We ran r²SCAN+rVV10 on a surface W atom (bonded to 10 W, and to Hf of the adsorbate; 0.1 Å below the adsorbate-free surface's top heavy atom) beside intact adsorbed HfF4 on clean W(110) (coverage 0.88 per nm²) and found that its length of the shortest tungsten–tungsten bond is 2.63 Å, its longest W–W bond length is 3.30 Å and its r(W_surf–Hf_ads) is 2.77 Å.